Calculated properties

disordered RuO2 layer on Ru(0001), with 3.8 OH per nm² (a model of ruthenium's native oxide) versus amorphous SiO2 with 4.1 OH per nm², initial uptake of tricarbonyl(trimethylenemethane)ruthenium after the inhibitor (dimethylamino)trimethylsilane (100 Pa; a layer with a one-molecule gap in each cell wherever it stays), precursor at 10 Pa
functional: transition-state theory on r2SCAN+rVV10 (no better than guessing on published processes)
remark: this method missed its lab check on sticking probabilities; first steps on ideal surfaces, not a film's selectivity; one patch of a glass that a learned potential made; the reference surface relaxed to a lower form; the slab has a lower form; this approach missed its lab check on selectivity; uptake on SiO2 is rough; uptake on oxidised Ru is rough
base-10 logarithm of the oxidized-Ru-to-SiO2 uptake rate ratio at 150 °C: 8.1

amorphous SiO2 with 4.1 OH/nm², reaction [C5H9O2]* + Ru(EtCp)2 → EtCp* + [C5H9O2]Ru(EtCp) (Ru(EtCp)2 = bis(ethylcyclopentadienyl)ruthenium) at a full inhibitor layer of pivalic acid (bound by tBuCOOH + OH* → C5H9O2* + H2O; 2.8 per nm²), 1.45 nm² cell, gas at 10 Pa
functional: transition-state theory on rev-vdW-DF2//r2SCAN+rVV10
remark: not checked against measurements; from a constrained structure, not a true saddle; one patch of a glass that a learned potential made; the final products' energy is unknown; the slab has a lower form; with estimated vibrations
log10 of the net turnover frequency in s⁻¹ at 150 °C, neglecting competing reactions: -52.9
log10 of the net turnover frequency in s⁻¹ at 250 °C, neglecting competing reactions: -43.4
log10 of the net turnover frequency in s⁻¹ at 350 °C, neglecting competing reactions: -37.0

gas-phase reaction Lu(OiPr)3 → Lu(OH)(OiPr)2 + propene
functional: r2SCAN-D4//PBE0-D3(BJ)
remark: not checked against measurements
enthalpy of activation, ΔH‡, at T = 298 K for one step: 258.0 kJ mol⁻¹

one tin atom incorporated on the silicon sublattice in the outermost plane of the silicon-terminated (110) face of Mo3Si
functional: BEEF-vdW on rescaled rev-vdW-DF2 geometries
remark: the same calculation in rev-vdW-DF2 missed its lab check on pure metals
Sn-for-Si substitution energy vs. α-Sn(s) and Si(s): 0.15 eV
energy of segregation from the corresponding site 3.2 Å deep to this site (negative if favorable): -1.66 eV

interstitial O in a non-crystalline In-Ga-Zn mixed oxide (In:Ga:Zn = 2:1:3 by moles of metal), at a site where it rests at charge 0 as a peroxide ion, with O bonded to In at 2.09 Å, In at 2.19 Å, and O bonded to In at 2.20 Å, Zn at 2.24 Å, Fermi level at the conduction band minimum, against ½O2
functional: HISS
remark: a learned potential made the glass; not checked against measurements, and a related check on crystals missed; a single hole may be bound too weakly; one site in one model
defect formation energy E^f[X^q] for q = -1: -0.39 eV

surface reaction CH3CO_ads → CH2CO_ads + H_ads on single-crystal Ir(111)
functional: rev-vdW-DF2
C-H bond length in the transition state (breaking bond): 1.48 Å
imaginary frequency of the transition state (magnitude, rigid slab): 671 cm^-1
net Bader charge of the adsorbate at the transition state: -0.35 e
zero-point energy contribution to the forward activation barrier: -0.14 eV

zincblende gallium phosphide [#216], magnesium-for-gallium substitution (MgGa), charge -1
functional: r²SCAN
Mg self-force constant (same in all directions): 8.5 eV/Å²

an isolated pair of neutral P and Cr atoms, lowest electronic state found, spin-unrestricted
functional: scalar-relativistic MP2
remark: unlike r2SCAN's
number of excess majority-spin electrons at a distance of 0.7 Å: 3
number of excess majority-spin electrons at a distance of 0.8 Å: 1
number of excess majority-spin electrons at a distance of 0.9 Å: 1

polar o-ZrO2 co-doped with cation-site La (3.12%) and anion-site Cl (1.56%), stress-free, one quasi-random Zr31LaO63Cl cell
functional: HSE06
one third of the trace of the static dielectric tensor at fixed strain: 25.6
clamped static relative permittivity along a (long axis): 21.6
ε22(0), electronic plus ionic, at fixed strain: 27.8
static dielectric tensor component ε33 at fixed strain, with 3 along the polar axis c: 27.3

gas-phase dissociation Ta(SH)3⁻ (rearranged) → Ta(SH)2⁻ + SH
functional: ωB97M-V//ωB97X-D3(BJ)
remark: not checked against measurements; a ground state's spin is unsure
0 K dissociation energy: 5.79 eV

gas-phase dissociation BH2(OSiMe3)⁺ → BH2 + OSiMe3⁺ (rearranged)
functional: ωB97M-V//ωB97X-D3(BJ)
remark: not checked against measurements
0 K dissociation energy: 2.99 eV

H:Si0.5Ge0.5(100)-2×1 (two H per dimer, one on each atom), reaction Si-H* + AlMe2(OiPr) → Si-AlMe(OiPr)* + CH4 (ligand exchange on a hydrogen-ended surface), 1.22 nm² cell
functional: ωB97M-V//r2SCAN+rVV10
remark: not checked against measurements; one random arrangement of the alloy
activation barrier from the adsorbed state: 1.51 eV
ETS relative to separated reactants: 0.84 eV
reverse barrier from the adsorbed products: 1.86 eV
maximum uphill energy along the full pathway through desorption, from any state to any later one: 1.51 eV

clean NiSi(010) surface (indexed in Pnma with b as the shortest axis)
functional: PBEsol on r2SCAN+rVV10 geometries
remark: the thin slab distorts; the surface is metastable, as it has a lower form
vacuum work function: 4.73 eV

Mg–Pt pair (neutral atoms, isolated), lowest electronic state found
functional: scalar-relativistic r2SCAN
ΔE from the lowest to the next-lowest electronic configuration found at R = 1.3 Å: 0.49 eV
ΔE from the lowest to the next-lowest electronic configuration found at R = 1.4 Å: 0.96 eV
ΔE from the lowest to the next-lowest electronic configuration found at R = 2 Å: 0.81 eV
ΔE from the lowest to the next-lowest electronic configuration found at R = 2.2 Å: 0.36 eV

bare amorphous Al2O3, C atom (in C2H6Al; bonded to 3 H and Al, and to Al of the surface) of reacted AlMe3 (split into C2H6Al (on Al and O) and CH3 (on Al)), coverage 0.90 per nm²
functional: r2SCAN on r2SCAN+rVV10 geometries
remark: one small patch, and a learned potential made the glass; other products may be lower
ground-state partial charge on C from Bader analysis: -0.90 e
C Bader charge (core-hole state, incl. hole charge): -1.48 e
increase in the adsorbate's Bader electron population with the core hole (an overestimate of the charge transfer): 0.15

polar-oriented Al0.25Ga0.75N with Si3N4 overlayers, N atom (bonded to 2 Al at 1.89 to 1.92 Å and 2 Ga at 1.94 to 1.96 Å; 1.9 Å from the defect's centre; 1.3 Å into the Al0.25Ga0.75N from the interface at the metal face (0001) of Al0.25Ga0.75N) at an Al dangling bond (backed by three N) (charge 0; spin moment 1 μB; 0.7 Å into the Al0.25Ga0.75N from the interface at the metal face (0001) of Al0.25Ga0.75N) in a stack
functional: PBEsol ΔSCF on HSE06 geometries
remark: atoms' shifts narrowly missed their lab check; one small model of the interface; the mean of any spin-split line
XPS binding-energy shift of N 1s from the same atom's defect-free value: -0.01 eV

the reaction Al(N(CH3)2)3F* → Al(N(CH3)2)2F* + N(CH3)2* on Al-terminated γ-TiAl(110)
functional: rev-vdW-DF2
remark: this method missed its lab check
intrinsic activation energy of the surface step, from the adsorbed reactant: 0.56 eV

reaction Ru(EtCp)(dmpd)* → Ru(cyclo[C(CHCH3)CHCHCHCH])(dmpd)* + H* on Ru(0001) precovered with 10.1 H per nm², 1.59 nm² cell, dmpd: 2,4-dimethylpentadienyl
functional: r2SCAN+rVV10//rev-vdW-DF2
remark: the same calculation in rev-vdW-DF2 missed its lab check on clean surfaces' barriers; the search may have missed a lower arrangement of the layer
intrinsic activation energy of the surface step, from the adsorbed reactant: 0.45 eV
difference in gas-referenced transition-state energy between the covered and clean surfaces (covered − clean): 0.40 eV

gas-phase reaction AlCl2(NCO) → AlCl2 + NCO
functional: ωB97M-V//PBE0-D3(BJ)
remark: not checked against measurements
BDE at 298 K: 505.0 kJ mol⁻¹
ΔG_rxn at 298 K and 1 bar: 457 kJ mol⁻¹
ΔG_rxn at 500 K and 1 bar: 422 kJ mol⁻¹
ΔG_rxn at 700 K and 1 bar: 388 kJ mol⁻¹

gas-phase dissociation Hf(NMe2)2(NEtMe)⁺ → Hf(NMe2)2⁺ + NEtMe
functional: ωB97M-V//ωB97X-D3(BJ)
remark: not checked against measurements
0 K dissociation energy: 4.30 eV

amorphous multicomponent oxide with In, Ga and Zn cations in a mole ratio of 2:1:1, O atom (bonded to 2 In, 1 Ga and 1 Zn; 2.78 Å from the defect) at an O vacancy holding one H (charge -1; as H on metal; the missing O was bonded to 1 In, 1 Ga and 1 Zn; nearest metals In at 2.2 Å, In at 2.6 Å, Ga at 3.3 Å, Zn at 3.6 Å and Ga at 3.8 Å)
functional: r²SCAN
remark: not checked against measurements; a learned potential made the glass; it may ionize in a larger cell; metals trap two of the electrons, and in HSE06 such forms are almost never as stable as charge +1; includes a lasting rearrangement of the glass; without the cell's charged background, about 0.2 eV higher per unit of positive charge; with the core hole its sign may differ
initial-state O 1s core-level binding energy shift relative to the O average in the defect-free film: -0.17 eV
O 1s binding energy shift without final-state effects, relative to the same atom in the absence of the defect: 0.11 eV

aqueous cleavage of the Si-Si bond of Si(OSiH3)3-SiH3 (a cluster model of silicon under its native oxide) by F⁻, 3 further explicit waters, etchant at 1 mol/L, associative path
functional: PBE0-D3(BJ)/SMD//B3LYP-D4
remark: this method missed its lab check; the change with temperature is unreliable
log10 of the pseudo-first-order Eyring rate constant per bond in s⁻¹ at 80 °C and 1 mol/L etchant: 0.6

splitting of chemisorbed CH3CH(CH3)CH3 into adsorbed CH3CH(CH2)CH3 and a hydrogen adatom on Al-terminated Al3Ta(110)
functional: rev-vdW-DF2
remark: this method missed its lab check
intrinsic activation energy of the surface step, from the adsorbed reactant: 1.66 eV
transition-state energy relative to the gas-phase reactant: 1.31 eV

amorphous In-Ga-Zn oxide (In:Ga:Zn = 1:3:6), O atom (bonded to 1 In and 2 Ga; 3.38 Å from the defect) at an O vacancy (charge +2; the missing O was bonded to 1 Ga and 3 Zn; nearest metals Zn at 2.1 Å, Zn at 2.4 Å, Ga at 2.5 Å, Ga at 2.9 Å and Zn at 3.2 Å)
functional: LAK on r2SCAN geometries
remark: such values missed their lab check; a learned potential made the glass; the structure isn't a minimum in HSE06; includes a lasting rearrangement of the glass
¹⁷O quadrupolar coupling constant C_Q: 4.51 MHz

gaseous TaCl3I⁻, triplet, anion of: trichloroiodotantalum
functional: ωB97M-V//ωB97X-D3(BJ)
remark: the singlet is spin-contaminated, so the true gap is probably about twice this
electronic energy difference (singlet minus triplet): 0.27 eV

gas-phase ion-pair formation e⁻ + Ta(NEt)Cl3 → TaCl3⁻ + NEt⁺ (rearranged) + e⁻
functional: ωB97M-V//ωB97X-D3(BJ)
remark: not checked against measurements; a ground state's spin is unsure
reaction threshold energy from thermochemistry at 0 K: 11.55 eV

Zr2Al3 [Fdd2], r2SCAN structure, axes c < a < b
functional: r2SCAN + Boltzmann transport with a constant mean free path
remark: this method missed its lab check; so anisotropic that a polycrystal's value can lie far from the mean
Hall carrier concentration nH at 295 K (from the magnitude of the mean RH): 1.34 ×10²² cm⁻³
Hall mobility per nm of mean free path at 295 K: 2.36 cm²/Vs

SiF3 adsorbed on Mo(110)
functional: rev-vdW-DF2
remark: this method missed its lab check
formation energy w.r.t. HF(g) + SiH4(g) + H2(g): -5.04 eV

palladium monosilicide (PdSi) [#62], 0.2 at.% excess Si
functional: r2SCAN + transition-state theory with r2SCAN vibrations
remark: this method missed its lab check on diffusion in compounds; a lower path may exist
Ea of the formula-unit net-transport diffusivity (not tracer) at 300 °C, ∥ b: 1.65 eV
base-10 logarithm of the formula-unit diffusion coefficient for net, non-tracer transport along [010], in cm²/s, at 100 °C: -27.0
base-10 logarithm of the formula-unit diffusion coefficient for net, non-tracer transport along [010], in cm²/s, at 300 °C: -19.2
base-10 logarithm of the formula-unit diffusion coefficient for net, non-tracer transport along [010], in cm²/s, at 400 °C: -17.0
pre-exponential factor of the net-transport (non-tracer) diffusion coefficient of whole formula units along the b axis: 2e-05 cm²/s
ΔV* of the net-transport diffusivity of whole formula units (not tracer), along b: 0.48 atomic volumes

Cu (fcc) STGB Σ13 [001] (510)
functional: r²SCAN
min. Cu-Cu interatomic distance, d_min: 2.31 Å

OH⁺ + HfO + 2e⁻ fragmentation channel of gas-phase HfO(OH) under electron impact
functional: r2SCAN-D4//ωB97X-D3(BJ)
remark: not checked against measurements
reaction threshold energy from thermochemistry at 0 K: 18.14 eV

loss of SiCl3 from gas-phase Si(SiCl3)Cl⁺ to form SiCl⁺
functional: ωB97M-V//ωB97X-D3(BJ)
remark: not checked against measurements
0 K dissociation energy: 1.25 eV